DFT results

According to transition-state theory on ωB97M-V//r²SCAN+rVV10, the reaction [C2H3O2]* + Hf(NEtMe)4 → NEtMe* + [C2H3O2]Hf(NEtMe)3 (Hf(NEtMe)4 = tetrakis(ethylmethylamido)hafnium) at a full inhibitor layer of acetic acid (bound by AcOH + OH* → C2H3O2* + H2O; 3.4 per nm²) on amorphous SiO2 with 4.1 OH per nm² (1.45 nm² cell, gas at 10 Pa) (remark: not checked against measurements; an unconfirmed saddle; one patch of a glass that a learned potential made; the slab has a lower form; with estimated vibrations) has a log10 of the forward rate constant from the adsorbed state (s⁻¹) at 250 °C of 7.1.
According to transition-state theory on ωB97M-V//r²SCAN+rVV10, the reaction [C6H5N]H* + Hf(NEtMe)4 → [C6H5N]Hf(NEtMe)3* + HNEtMe (Hf(NEtMe)4 = tetrakis(ethylmethylamido)hafnium) at a full inhibitor layer of aniline (bound by aniline + OH* → C6H6N* + H2O; 4.2 per nm²) on a-HfO₂ with a surface OH coverage of 6.7 per nm² (1.19 nm² supercell, gas pressure 10 Pa) (remark: not checked against measurements; a higher saddle may lie on the way; an unconfirmed saddle; crowded by its periodic images; one patch of a glass that a learned potential made; with estimated vibrations) has a log10 of the forward rate constant from the adsorbed state (s⁻¹) at 250 °C of -12.1.